Computed values

Ti–ligand bond scission in Ti(N(CH3)2)Cl2* giving TiCl2* + N(CH3)2* over Al-terminated Al3Ti(110)
functional: harmonic transition-state theory on r2SCAN+rVV10//rev-vdW-DF2
remark: the same calculation in rev-vdW-DF2 missed its lab check on barriers; may include the slab's own magnetism
log10 k_fwd (s⁻¹) at 200 °C: 4.0
log10 k_fwd (s⁻¹) at 300 °C: 5.5
log10 k_fwd (s⁻¹) at 400 °C: 6.6
log10 of the reverse reaction rate per site in s⁻¹ at unit coverages and 300 °C: 6.0

the reaction CH* + O* → OH* + C* on Ru(0001)
functional: harmonic transition-state theory on rev-vdW-DF2
remark: this method missed its lab check on barriers
log10 of the forward reaction rate per site in s⁻¹ at unit coverages and 200 °C: -5.8
log10 of the forward reaction rate per site in s⁻¹ at unit coverages and 300 °C: -2.4
log10 of the forward reaction rate per site in s⁻¹ at unit coverages and 400 °C: -0.1
log10 of the reverse reaction rate per site in s⁻¹ at unit coverages and 300 °C: 4.1

splitting of surface-bound H2O into surface-bound OH and H on the molybdenum (110) surface already carrying 2.3 cyclopentadienyl ligands per square nanometer, simulation cell of 1.75 nm² in the surface plane
functional: harmonic transition-state theory on rev-vdW-DF2
remark: this method missed its lab check on clean surfaces' barriers
log10 k_fwd (s⁻¹) at 200 °C: 10.7
log10 k_fwd (s⁻¹) at 300 °C: 11.0
log10 k_fwd (s⁻¹) at 400 °C: 11.3
log10 of the reverse reaction rate per site in s⁻¹ at unit coverages and 300 °C: -1.0

reaction Mo(OH)* + H* → Mo* + H2O* on Mo/Si-terminated tetragonal MoSi2(110)
functional: harmonic transition-state theory on RPBE//rev-vdW-DF2
remark: the saddle is only one stage's, and another may be higher; DFT didn't follow the whole path
log10 of the forward reaction rate per site in s⁻¹ at unit coverages and 200 °C: -4.1
log10 of the forward reaction rate per site in s⁻¹ at unit coverages and 300 °C: -1.2
log10 of the forward reaction rate per site in s⁻¹ at unit coverages and 400 °C: 0.8
log10 of the reverse reaction rate per site in s⁻¹ at unit coverages and 300 °C: 9.7